With r2SCAN, we obtain for the (0001) facet of trigonal Hf₃TaWSi₃N (P-31m) a surface energy of 2.5 J/m2. Calculations on tetragonal VSn₃ (P4₂/mnm) with r2SCAN yield a largest atomic moment of 1.21 μB, a magnetisation of 0.00 T, a size of the spin polarisation at Fermi level of 0.00 % and a lead of parallel spins over the best other order of -22.5 meV per magnetic atom. With r2SCAN+rVV10, we obtain for trigonal Ti₂SiTe₆ (P-31m) a volume of 28 Å³/atom. With r2SCAN, we obtain for C in an interstitial position (Cᵢ) in hexagonal Tb₂MgNi₉Zn₃B₃ (P6/mmm) (remark: in a cell of 36 atoms) a binding energy of one added C atom of -2.30 eV and a volume that one added C atom takes up of 10.1 Å³.